DFT results

Compound & Theory & Result \\
\hline
Rb2NaGaF6:Cr³⁺ at 3 GPa & our DFT code and PySCF (periodic CASCI) & ²E level 1.950 eV; ⁴T2 absorption 1.885 eV; emission energy 1.497 eV \\
K2SiF6:Mn⁴⁺ & embedded-cluster CASCI(3,5) on r²SCAN orbitals & ²E level 1.811 eV; Stokes shift of ⁴T2 0.378 eV; emission energy 1.811 eV \\